Ru (ruthenium) in P63/mmc, isotropic in-plane tensile strain, (11-20) orientation, out-of-plane lattice spacing optimized
functional: DFT (r2SCAN)
strain normal to the plane (at 0.8% biaxial strain): -0.5 %
strain normal to the plane (at 2% biaxial strain): -1.1 %
strain normal to the plane (at 4% biaxial strain): -2.1 %
strain normal to the plane (at 6% biaxial strain): -3.0 %

beta-Si3N4 in P63/m, B on Si's site next to O on N's site, on the N site with 3 Si neighbours at a mean 1.73 Å, net spin 0 μB at charge 0 and 1 μB at charge -1
functional: DD-r2SCAN
remark: one charge is never the lowest (negative U); such values missed their lab check
relaxation energy (charge 0, from the geometry of charge -1): 1.63 eV
Huang Rhys factor (charge 0, from the geometry of charge -1): 20
effective phonon energy (charge 0, along the 0/-1 configuration coordinate): 77 meV
relaxation energy (charge -1, from the geometry of charge 0): 0.92 eV
Huang Rhys factor (charge -1, from the geometry of charge 0): 12
effective phonon energy (charge -1, along the 0/-1 configuration coordinate): 70 meV

AlCl4 adsorbed on Al/Ru-terminated RuAl(110)
functional: optB88-vdW//rev-vdW-DF2
remark: the same calculation in rev-vdW-DF2 missed its lab check; some starts fell apart, so it may be short-lived
formation energy (against Al(s), HCl(g) and H2(g)): -6.54 eV

initially clean W(110) surface with Cl at a coverage of 4.7 × 10¹⁴ cm⁻², recoil ejection of W from the surface, outward normal kick of 13.31 eV, W site with 10 W-W and 2 W-Cl bonds to the surface, 1.83 Å down from the uppermost atom, 0.85 nm² surface cell at 0 K, one trajectory
functional: r2SCAN molecular dynamics
magnetic moment within the W's atomic spheres (at 158.46 fs): 4.36 μB
magnetic moment within the W's atomic spheres (at 203.11 fs): 4.43 μB
magnetic moment within the W's atomic spheres (at 252.23 fs): 4.47 μB
magnetic moment within the W's atomic spheres (at 314.75 fs): 4.55 μB
magnetic moment within the W's atomic spheres (at 377.26 fs): 4.56 μB